{"formula": "monoclinic hafnium oxide", "case": "defect pair of a Zr substitutional on Hf and a vacant O site (Zr_Hf–Vac_O), charge -1, spin 1/2, on the O site with 4 Hf at a mean 2.20 Å, about C1 symmetry, nucleus: O with 4 Hf at 2.12 to 2.26 Å, 3.89 Å from the atom with the most spin", "xc": "HSE", "¹⁷O A_iso [MHz]": -4.83, "¹⁷O dipolar hyperfine coupling T (A∥ = a_iso + 2T) [MHz]": -3.09, "¹⁷O C_Q [MHz]": -1.35, "η_Q": 0.19, "Voronoi spin population of the atom [electrons]": 0.040, "l = 0 projected spin population in the atom's PAW sphere [electrons]": 0.001}
{"formula": "θ-alumina", "sg": "C2/m", "case": "defect pair of the H interstitial and the H interstitial (H_i–H_i), charge +1, spin 1/2, about C1 symmetry, nucleus: O with 3 Al at 1.77 to 1.87 Å, 2.19 Å from the atom with the most spin", "xc": "DD-PBE0 on HSE06 geometries", "remark": "this charge is never the stable one", "¹⁷O A_iso [MHz]": -41.4, "¹⁷O dipolar hyperfine coupling T (A∥ = a_iso + 2T) [MHz]": -7.80, "¹⁷O C_Q [MHz]": 2.96, "Voronoi spin population of the atom [electrons]": 0.043}
{"formula": "monoclinic zirconia", "sg": "P21/c", "case": "defect pair of a Hf substitutional on Zr and a Ti substitutional on Zr (Hf_Zr–Ti_Zr), charge -2, spin 1, about C1 symmetry, nucleus: O with 2 Zr at 2.11 to 2.20 Å, 1 Hf at 2.12 Å and 1 Ti at 2.31 Å, 2.31 Å from the atom with the most spin", "xc": "DD-PBE0 on HSE06 geometries", "¹⁷O A_iso [MHz]": 1.55, "¹⁷O dipolar hyperfine coupling T (A∥ = a_iso + 2T) [MHz]": 0.43, "¹⁷O C_Q [MHz]": -0.67, "Voronoi spin population of the atom [electrons]": 0.025}